Calculated properties

Crystal  Space group  System  Theory  Result
SrPtAgGa2  P4/nmm, No. 129  (1 0 0)-oriented surface, thickness t = 4.4 Å  r2SCAN+SOC  WF 3.3 eV
CsMnVCl6  P312, No. 149  neutral interstitial copper atom, 27-atom simulation cell  DFT-HSE06  electronic DOS in a window of about ±0.4 eV centered on the Fermi energy 0.122 states/eV per atom; spin polarisation near the Fermi level 100 %; cell spin magnetic moment 22 Bohr magnetons; largest single-site spin moment (m_max) 4.597 Bohr magnetons
TiNbAu  P4/nmm  (001) surface, 9.2 Å film  DFT (LDA)  WF 4.7 eV
CsCl-type ThSb  -  -  DFT-HSE06  computed VBM–CBM gap 0.0 eV